Calculated properties

compound	system	theory	remark	result
pair of neutral Ga and W atoms in vacuum	lowest electronic state found, spin-unrestricted	scalar-relativistic CCSD(T)	unlike r2SCAN's	net number of unpaired spins (1.1 Å apart) 1
pair of neutral Ga and Tc atoms in vacuum	lowest electronic state found, spin-unrestricted	scalar-relativistic r2SCAN	-	net number of unpaired spins (0.7 Å apart) 0.00; net number of unpaired spins (0.8 Å apart) 0.00; net number of unpaired spins (0.9 Å apart) 0.00; net number of unpaired spins (1 Å apart) 0.00; net number of unpaired spins (1.1 Å apart) 0.00; net number of unpaired spins (1.2 Å apart) 0.00